## melilite-type distrontium zinc disilicate
GW (G0W0 from r2SCAN) results
calculated least direct gap: 7.50 eV
quasiparticle weight at valence top: 0.80
quasiparticle weight at conduction bottom: 0.86
calculated band gap with spin-orbit coupling: 7.08 eV
calculated least direct gap with spin-orbit coupling: 7.49 eV

## NiPdAl in P4/nmm, no. 129
r2SCAN results
interband ε2 (3 eV): 10
interband ε2 (5 eV): 9.3

## zirconium dodecaboride in Fm-3m, no. 225
r2SCAN results
absorption of a small sphere in water (400 to 700 nm): 20 μm²/μm³
absorption of a small sphere in water (700 to 1350 nm): 10 μm²/μm³

## NiRh4Pt3 in I4/mmm
r2SCAN results
elastic constant (C11): 379 GPa
elastic constant (C12): 203 GPa
elastic constant (C13): 195 GPa
elastic constant (C33): 350 GPa
elastic constant (C44): 146 GPa
elastic constant (C66): 147 GPa

## Rh3Pd2Pt4 in C2/m, no. 12
r2SCAN results
Curie temperature: 501 K
mean field temperature: 669 K
Curie Weiss temperature: 582 K
magnon bandwidth: 978 meV

## Ti2AuSn in P4/mmm
r2SCAN results
colour CIELAB (L*): 75
colour CIELAB (a*): 0.00
colour CIELAB (b*): 4
colour CIELAB (C*): 4

## Ce4AmO10 in I4/mmm, no. 139
r2SCAN results
sizes of spin moments (with spin-orbit coupling, Am): 4.58 μB
net spin moment (with spin-orbit coupling): 4.83 μB per formula unit

## Sc3PtAl3Ge2 in P-62m, no. 189
r2SCAN results
plasma frequency: 3.09 eV
rms Fermi velocity: 3.75 ×10⁵ m/s
resistivity times mean free path: 20.8 ×10⁻¹⁶ Ω m²
lowest plasma frequency: 2.69 eV
highest plasma frequency: 3.27 eV
resistivity times mean free path along best axis: 19.1 ×10⁻¹⁶ Ω m²

## MgCo2B6 in Immm, no. 71
r2SCAN results
absorption of a small sphere in water (400 to 700 nm): 17 μm²/μm³
absorption of a small sphere in water (700 to 1350 nm): 4.3 μm²/μm³

## Ba2ZnSn in P21/m, no. 11
r2SCAN results
elastic constant (C44): 23.2 GPa
elastic constant (C55): 11.0 GPa
elastic constant (C66): 16.6 GPa
elastic constant (C15): -0.7 GPa
elastic constant (C25): -1.5 GPa
elastic constant (C35): 0.1 GPa

## RbNpNbO6 in Imma, no. 74
r2SCAN results
volume: 17 Å³ per atom

## Cs2TlPaBr8 in P2/m, no. 10
r2SCAN+rVV10 results
volume: 43 Å³ per atom

## half-Heusler VCoSn
r2SCAN results
distance to the next valence band: 0.00 eV

## HoMgSn in I4/mmm, no. 139
r2SCAN results
states at Fermi level with spin-orbit coupling: 0.32 per eV per atom

## La6AgZn3 in P21/m, no. 11
r2SCAN results
energy of formation: -0.2 eV per atom

## Ti2TaMn2 in Cmcm
r2SCAN results
states at Fermi level with spin-orbit coupling: 0.55 per eV per atom
cohesive energy with spin-orbit coupling: 4.74 eV/atom